clean Ru(0001), surface Ru atom (bonded to 9 Ru, and to Cl of the adsorbate; level with the adsorbate-free surface's top heavy atom; one of 6 alike) beside reacted InCl3 (split into ClIn (on Ru) and 2 × Cl (on Ru)), θ = 0.99 nm⁻²
functional: r²SCAN on r²SCAN+rVV10 geometries
remark: other products may be lower
Q_Bader of Ru (ground state): 0.08 e
final-state Bader charge of Ru, including the core-hole charge: -0.20 e
spread of initial-state Ru 3d5/2 binding-energy shifts over like sites (maximum minus minimum): 0.06 eV